First-principles data

At the TASK level, trigonal Hf$_4$SnS$_9$Se [P3m1] (at 8 GPa) shows a mean electron effective mass of 0.50 m_e.
At the r2SCAN+D3(BJ) level, anatase (TiO$_2$) shows a mean electron effective mass of 0.62 m_e. In experiments on it, the electron mass is 1 m_e (anatase, approximate).
At the DFT-r2SCAN level, tetragonal BaCdAsF [P4/nmm] shows a mean electron effective mass of 0.25 m_e.
At the revTPSS level, Y$_2$CdS$_4$ thiospinel shows a mean electron effective mass of 0.23 m_e.
According to BEEF-vdW, rhombohedral TiZrSnS$_6$ [R3] has a mean electron effective mass of 0.83 m_e.
At the DFT-PBEsol level, monoclinic ordered Mg$_{0.5}$Zn$_{0.5}$O [C2/m] (-1.5% biaxial strain in the (001) plane) shows a mean electron effective mass of 0.28 m_e.
According to v2-sregTM, monoclinic XeC$_2$O$_4$F$_2$ [C2/m] (at 0.5 GPa) has a mean electron effective mass of 2.25 m_e.
At the rVV10 level, C10H8I2N2Ni [C2/c] (on the lattice of C10H8I2N2Pt) (remark: doubtful) shows a mean electron effective mass of 3.39 m_e.
At the TASK level, triclinic C$_{18}$H$_{10}$Cl$_2$O$_2$S$_2$ [P$\bar{1}$] (at 2 GPa) (remark: doubtful) shows a mean electron effective mass of 5.04 m_e.
At the DFT-HSE06 level, LiSc2BiO6 [R3] shows a mean electron effective mass of 0.76 m_e.
At the GLLB-SC level, tetragonal CsCaBi [P4/nmm] (at 3 GPa) shows a mean electron effective mass of 0.20 m_e.
At the DFT (LDA) level, β-cristobalite SiO$_2$ [I$\bar{4}$2d] (-1.2% biaxial strain in the (100) plane) shows a mean electron effective mass of 0.62 m_e. Experimentally, SiO2 (amorphous) has an electron mass of 0.5 m_e (film, tunnelling effective mass, thermally grown thin oxide, Fowler-Nordheim tunnelling).
According to r2SCAN+D3(BJ), hexagonal ordered W$_{0.25}$Mo$_{0.75}$Se$_2$ [P$\bar{6}$m2] has a mean electron effective mass of 0.59 m_e.
At the r2SCAN+D3(BJ) level, triclinic C$_{20}$H$_{14}$N$_2$ [P$\bar{1}$] (at 2 GPa) shows a mean electron effective mass of 2.30 m_e.
At the r2SCAN+rVV10 level, Tl2SnF2Cl4 [C2/m] (-1% biaxial strain in the (001) plane) shows a mean electron effective mass of 0.77 m_e.
At the r2SCAN+rVV10 level, rhombohedral Sb$_2$STe$_2$ [R$\bar{3}$m] (remark: doubtful: the gap is so narrow that the bands may be inverted) shows a mean electron effective mass of 0.08 m_e.